WMo(100) (space group P4/nmm), 8.9 Å slab by MACE-MPA-0 (machine-learned potential) => surface energy σ 3.01 J/m2
UCoGa5 (space group P4/mmm), Ni(Co) center, 1/4 substitution by TM (remark: doubtful: it includes the strain energy of another functional's geometry) => energy of substitution 0.02 eV
LiCrBr4, neutral V(Cr) center in a sheet, supercell of 36 atoms by r2SCAN meta-GGA => ionization energy 7.09 eV
NbCuAl(110) (space group I4mm), 4.1 Å slab by r2SCAN+SOC => work function 4.46 eV
Ag3Sn4 (space group C2/m) by HSE12s => computed energy band gap 0.00 eV
Sr7Ca3 (space group C2/m), Sc(Sr) center (site 3 of 4), dopant: Sc, 2.86% by r2SCAN+SOC => near-Fermi-level density of states (DOS, window half-width ≈ 0.4 eV) 1.230 states/eV per atom
Sr3Cr2O8 (space group C2), neutral V(Sr) center (10-fold site), 26-atom supercell, referenced to the pure elements by HSE06 hybrid DFT (remark: doubtful: it includes the strain energy of another functional's geometry) => formation enthalpy 5.81 eV
Ti4Ni2O (space group Fd-3m), Mn substituting for Ti (16-fold site), 1 in 16 by HSE12s => near-Fermi-level density of states (DOS, window half-width ≈ 0.4 eV) 0.283 states/eV per atom, electron spin polarization in an energy window around EF 6.89 %, net spin magnetisation per cell 17.36 μB, highest spin magnetic moment among all atomic sites 4.268 μB
Y3PtAu2In3(10-10) (space group P-62m), 19.9 Å slab by DFT-LDA => computed energy band gap 0.00 eV
altaite (PbTe), Mn(Pb) center, 1/16 substitution by DFT (PBEsol) => net spin magnetisation per cell 5 μB, highest spin magnetic moment among all atomic sites 4.415 μB
MgTi2Ir2 (space group P4/mbm) by MACE-MPA-0 (machine-learned potential) => second-order elastic constant C44 47.88 GPa, Poisson's ratio (Voigt–Reuss–Hill average) 0.366, speed of sound (longitudinal, polycrystalline) 4.379 km s⁻¹, polycrystalline shear wave velocity 2.010 km s⁻¹, θD from elastic constants 265.9 K
K2SrCr2O8 (space group R-3m), neutral V(Sr) center, supercell of 52 atoms by r2SCAN meta-GGA => net spin magnetisation per cell 2 μB, highest spin magnetic moment among all atomic sites 0.149 μB